Compound; Space group; Theory; Lowest optical-branch frequency at the BZ center (negative for an imaginary mode) [cm⁻¹]
Ga₄Ni₃; C2/m; PBEsol; 86.49
In₃PAs₂; I-4m2; PBEsol; 48.58
In3GaSb4; Cm; PET-OMat-S (machine-learned potential); 24.97
Zn₅S₃SeTe; Imm2; Stillinger-Weber (force field); 54.18
Sr2F3Cl; R3m; PET-MAD-S 1.6 (machine-learned potential); 67.40
CdGePAs; R3m; MACE-MPA-0 (machine-learned potential); 43.61
Zr₂N₂ClBr; R3m; PBE+D3(BJ); 96.50
NiCo2SiGe; P3m1; PET-OMat-S (machine-learned potential); 134.5
AlCuAg; P3m1; PBEsol; 83.83
BiPt₂Y₂Sb; R3m; PET-OMat-S (machine-learned potential); 61.43
ordered WSi₁.₅Ge₀.₅; Amm2; MACE-MPA-0 (machine-learned potential); 125.8
Ca₄CTeI₂; C2/m; SevenNet-l3i5 (machine-learned potential); 44.33
Ga4AlAs5; Cm; PET-OMat-S (machine-learned potential); 67.27
SnHfS₄; Imma; PET-OMAD-S (machine-learned potential); 42.31
Nb₂TiCN₂; Imm2; PET-MAD-S 1.6 (machine-learned potential); 124.8
NaAlAsI; Fmmm; PET-OMAD-S (machine-learned potential); 35.31
CoIrGeSi; P2₁; PET-OMat-S (machine-learned potential); 73.02
PtCrSb2; P-3m1; MACE-MPA-0 (machine-learned potential); 94.69
Au5CuSn6; C2/m; PBEsol; 31.63
ordered In₀.₅Ga₀.₅S; R3m; PBE+D3(BJ); 56.51
CoPdNi; P3m1; PET-OMat-S (machine-learned potential); 92.35
CoRh; P-6m2; PBE; 148.4
ordered GaP₀.₄As₀.₆; Cm; PBEsol; 70.00
Hf4TiN5; I4/mmm; PBEsol; 87.11